{"formula": "rhombohedral Al2GaIn2Sb5", "sg": "No. 160", "xc": "PBEsol", "G_Hill [GPa]": 24.75, "Young's modulus E in the Hill approximation [GPa]": 63.40, "elastic modulus C11 [GPa]": 84.80, "elastic modulus C12 [GPa]": 32.10, "elastic modulus C13 [GPa]": 26.77, "elastic modulus C33 [GPa]": 92.72}
{"formula": "rhombohedral Ga4InP5", "sg": "No. 160", "xc": "PET-OMat-S (machine-learned potential)", "elastic modulus C44 [GPa]": 39.04, "Poisson's ratio from the Hill-averaged bulk and shear moduli": 0.246, "calculated Vickers hardness (empirical relation) [GPa]": 6.577, "polycrystalline longitudinal sound velocity [km s⁻¹]": 5.585, "polycrystalline shear wave velocity [km s⁻¹]": 3.240, "θD^el [K]": 382.3}